First-principles data

4H-SiC in P63mc, silicon-site vanadium complexed with silicon-site germanium, 4H polytype, charge 0, spin 1/2, on the hexagonal site of Si and the quasi-cubic site of Si, about Cs symmetry, nucleus: Si with 4 C at 1.86 to 1.90 Å, 3.15 Å from the atom with the most spin, mean of 2 alike / HSE / spin-up minus spin-down electron count in the atom's Voronoi cell 0.008 electrons / spin-up minus spin-down s occupation in the atom's PAW sphere 0.003 electrons / PAW-sphere p spin population of the atom 0.004 electrons
CH3O adsorbed on the MeCp-precovered Ru(0001) surface (1.9 MeCp/nm²), surface cell area 1.59 nm² / optB88-vdW//rev-vdW-DF2 (remark: the same calculation in rev-vdW-DF2 missed its lab check on clean surfaces; the clean surface's cell may differ in width) / adsorption energy penalty vs. the clean surface (positive = weaker binding) 0.04 eV
SiH3SiHSiH3/C54-TiSi2(111) (Si termination, CH3CH(CH3)O precoverage 4.4 nm⁻²), surface cell area 1.36 nm² / rev-vdW-DF2 (remark: this method missed its lab check on clean surfaces; the surface itself rearranges; an adsorbed state may be short-lived; the layer has a lower arrangement that the search missed; the search may have missed a lower arrangement of the layer) / ΔE_form (ref. SiH4(g) and H2(g)) 1.13 eV / adsorption energy penalty vs. the clean surface (positive = weaker binding) 1.87 eV
Sc-substituted m-phase HfO2 (P21/c) with a Sc cation fraction of 12.5% and a compensating O-vacancy fraction of 3.12%, coherent with the (001) plane of the polar phase at +2% biaxial strain, in its own most stable orientation, one SQS supercell (Hf28Sc4O62) / r²SCAN+rVV10 / average QTAIM atomic charge of Hf 2.71 e
gaseous BMe2(NEt2), name: (diethylamino)dimethylborane / G0W0@ωB97X-D3(BJ)//ωB97X-D3(BJ) / electron binding energy of occupied level 1, numbered downward from the highest with degenerate levels taken together 9.1 eV / electron binding energy of occupied level 2, numbered downward from the highest with degenerate levels taken together 10.7 eV / electron binding energy of occupied level 3, numbered downward from the highest with degenerate levels taken together 11.8 eV / electron binding energy of occupied level 4, numbered downward from the highest with degenerate levels taken together 12.4 eV / electron binding energy of occupied level 5, numbered downward from the highest with degenerate levels taken together 12.7 eV / electron binding energy of occupied level 6, numbered downward from the highest with degenerate levels taken together 13.2 eV
ferroelectric Pca2_1 Hf0.5Zr0.5O2(001) film sandwiched between Ta-terminated TaN(111) electrodes under short-circuit conditions, 8 cation planes thick, ordered alloy, rock-salt TaN strained to fit the film, abrupt single-domain model, polarization counted from cubic fluorite, with 1/2 O added and 1/2 H added for each outermost cation at its top interface, polarized away from the top interface, planes counted from the interface that the polarization points away from / r²SCAN+rVV10 (remark: not checked against measurements; an electrode reconstructed) / out-of-plane polar displacement of cations relative to anions in cation layer 7 0.35 Å
hydroxylated monoclinic ZrO2(001), with 7.5 bridging OH per nm², band of the bend of OH bonded to two Zr (the 3rd highest in wavenumber of 4 such; one mode per cell) at the reacting site after the step O-H* + HfCl4 → O-HfCl3* + HCl, 1.1 nm² cell / rev-vdW-DF2 (remark: not checked against measurements; the product may have lower forms) / absolute IR intensity A per cell (E-field perpendicular to the surface) 24 km/mol
NH adsorbates on η2-CuAl(001) with Al/Cu termination, b < c < a axis convention, surface cell area 1.23 nm² / rev-vdW-DF2 (remark: the surface itself rearranges; lies above a mixture of thinner and denser layers in rev-vdW-DF2) / electron work function at a surface coverage of 2.4 nm⁻² 3.67 eV / mean atoms-in-molecules (Bader) net charge per adsorbate at 2.4 per square nanometre -1.47 e / electron work function at a surface coverage of 4.1 nm⁻² 3.44 eV / mean atoms-in-molecules (Bader) net charge per adsorbate at 4.1 per square nanometre -1.48 e / electron work function at a surface coverage of 6.5 nm⁻² 3.54 eV / mean atoms-in-molecules (Bader) net charge per adsorbate at 6.5 per square nanometre -1.49 e